Calculated properties

| Crystal | System | Functional | Remark | Result |
|---|---|---|---|---|
| NiSi growth by thermal ALD from nickel acetylacetonate, Ni(acac)2, followed by SiH4 on a NiSi(111) surface terminated by both Ni and Si | doses: 10 Pa for 2 s then 100 Pa for 10 s, with 5 s purges, acac: acetylacetonate | a mean-field microkinetic model on RPBE//rev-vdW-DF2 (worse than guessing on published processes) | this model missed its lab check; growth from the precursor alone may be false; the model has no sink for the precursor's carbon, so any that stays limits growth; saturation is unsure, as dense layers rebuild the surface; no growth of NiSi; that may be false, as this functional puts deposition too far uphill | net per-cycle Ni growth at 100 °C 0.00 atoms/nm²; net per-cycle Si growth at 100 °C 0.00 atoms/nm²; net per-cycle Ni growth at 400 °C 0.00 atoms/nm²; net per-cycle Si growth at 400 °C 0.00 atoms/nm² |
| thermal ALD of Ni2Si on Ni-terminated δ-Ni2Si(100) (b < a < c setting) using a Ni(CO)4/SiCl4/H2 pulse sequence | doses: 10 Pa for 2 s then 100 Pa for 10 s then 100 Pa for 10 s, with 5 s purges | a mean-field microkinetic model on rev-vdW-DF2 (worse than guessing on published processes) | this model missed its lab check; growth from the precursor alone may be false; the model has no sink for the precursor's carbon, so any that stays limits growth; unlimited, CVD-like growth from an endless supply of gas, off the film's composition, with solid C favoured | net per-cycle Ni growth at 100 °C 1900 atoms/nm²; net per-cycle Si growth at 100 °C 0.032 atoms/nm²; net per-cycle Ni growth at 200 °C 57000 atoms/nm²; net per-cycle Si growth at 200 °C 0.57 atoms/nm²; net per-cycle Ni growth at 300 °C 170000 atoms/nm²; net per-cycle Si growth at 300 °C 1.5 atoms/nm² |
| Ni(Me-AMD)2/SiH3CH3 thermal ALD process for NiSi2 on Si-terminated NiSi2(111) | doses: 10 Pa for 2 s then 100 Pa for 10 s, with 5 s purges, Me-amd: N,N'-dimethylacetamidinate | a mean-field microkinetic model on rev-vdW-DF2 (worse than guessing on published processes) | this model missed its lab check; growth from the precursor alone may be false; the precursor already loosens a ligand as it lands; the model has no sink for the precursor's carbon, so any that stays limits growth; saturation is unsure, as dense layers rebuild the surface; no growth of NiSi2, with solid Si3N4 favoured; that may be false, as this functional puts deposition too far uphill; not yet steady | net per-cycle Ni growth at 100 °C 0.0077 atoms/nm²; net per-cycle Si growth at 100 °C 0.00 atoms/nm² |